HSE06-D3(BJ)//r2SCAN+rVV10 predicts that a neutral Sc atom on Al's site in clean (11-20) surface of AlN (1.07 nm² cell) (remark: r2SCAN+rVV10 missed its lab check) has an E_seg,5→surf (negative if favorable) of -1.09 eV, a segregation energy from the fifth atomic layer to the second atomic layer (negative if favourable) of -0.10 eV, a segregation energy, L5 → L3, negative if favored of -0.07 eV and a segregation energy from the fifth atomic layer to the fourth atomic layer (negative if favourable) of 0.03 eV.